Calculated properties

Compound; System; Theory; Remark; Result
bare Cu(111) vs. a-Al₂O₃ (7.2 OH/nm²); "initial uptake of HfCl4 after the inhibitor acetic acid (100 Pa; a full layer wherever it stays), 10 Pa precursor partial pressure"; transition-state theory on r2SCAN+rVV10 (no better than guessing on published processes); "this method missed its lab check on sticking probabilities; first steps on ideal surfaces, not a film's selectivity; one patch of a glass that a learned potential made; the slab has a lower form; this approach missed its lab check on selectivity; uptake on Al2O3 is rough; uptake on Cu(111) is rough"; log10[uptake rate on Cu(111) / uptake rate on Al₂O₃] at 150 °C 0.0
hydrogenated amorphous silicon carbonitride (SiCN:H) with 21% H (modelled as Si46N32C26H28); reaction Si-N + HF → Si-F + H-N of one molecule with one Si-N bond, at one 1.79 Å bond picked for a low product, with the attacked Si bonded to 1 H and 3 N, and the leaving N to 3 Si at angles of 89° and 120° to the bond; PBE0-D3(BJ) on r2SCAN+rVV10 geometries; "barely checked against measurements; the glass is a bond-switching model; this glass's gap and easiest reactions may be those of defects; probably about 0.2 eV too low, to judge by coupled cluster on molecules; the highest of 2 saddles"; "ΔE‡ (relative to the separated gas molecule and glass) 0.21 eV; activation energy relative to the molecule's lowest-energy state next to the bond 0.81 eV"
gaseous NF2Cl⁺; doublet, cation of: chlorodifluoroamine; ωB97X-D3(BJ); -; "mode 1 harmonic frequency (6 modes sorted low to high) 394 cm^-1; mode 2 harmonic frequency (6 modes sorted low to high) 445 cm^-1; mode 3 harmonic frequency (6 modes sorted low to high) 514 cm^-1; mode 4 harmonic frequency (6 modes sorted low to high) 757 cm^-1; mode 5 harmonic frequency (6 modes sorted low to high) 1196 cm^-1; mode 6 harmonic frequency (6 modes sorted low to high) 1234 cm^-1"
non-crystalline In–Ga–Zn oxide with [In]:[Ga]:[Zn] = 3:1:2; "Zn atom (bonded to 4 O; 3.16 Å from the defect) at interstitial H (charge +1; as a hydroxyl; nearest metals Zn at 2.4 Å, In at 2.5 Å, Ga at 2.6 Å, Ga at 2.9 Å and In at 2.9 Å)"; DFT (r2SCAN); "not checked against measurements; a learned potential made the glass; includes a lasting rearrangement of the glass; without the cell's charged background, about 0.2 eV higher per unit of positive charge; with the core hole its sign may differ"; "initial-state ΔBE(Zn 1s) vs. the Zn mean in the defect-free film -0.06 eV; initial-state ΔBE(Zn 1s) vs. the same atom without the defect 0.06 eV"